First-principles data

| Compound | Space group | Case | Method | Calculated band gap Eg [eV] |
|---|---|---|---|---|
| LaScPd2InGa | Cm | - | r2SCAN-L | 0.00 |
| orthorhombic ZnSiN2 | Pna21 | +3% shear strain between [001] and [100] | HSE06 | 4.80 |